Simulation summary

Within r2SCAN, Sc2Mg3Os (No. 123) is found to have a net moment of 0.0 μB per atom. Sc2NiS (No. 63) was studied in r2SCAN+rVV10, where its net moment equals 0.0 μB per atom. Within r2SCAN+U, CuTiO3 (copper(II) titanate) (No. 2) is found to have a net moment of 0.0 μB per atom. LiHgPO4 (No. 62) was studied in r2SCANh, where its net moment equals 0.0 μB per atom.